Calculated properties

At the r2SCAN+rVV10 level, orthorhombic Nb6SiC2N3 in Amm2 shows a density of states within about 0.4 eV of the Fermi level of 0.482 states/eV per atom. According to PBEsol, a Sc_Ta center (15-fold site) in orthorhombic Ta2Ti3Si3 in Ama2 (25% Sc) has a density of states within about 0.4 eV of the Fermi level of 0.649 states/eV per atom.